First-principles data

## PbAuY (F-43m, cubic)
r2SCAN results
σ_abs/V for a small spherical nanoparticle in water at λ = 400–700 nm: 13 μm²/μm³
σ_abs/V for a small spherical nanoparticle in water at λ = 700–1350 nm: 2.0 μm²/μm³

## NiMoNb6 (I4/mmm, tetragonal)
r2SCAN results
electronic density of states at the Fermi level N(E_F): 0.69 per eV per atom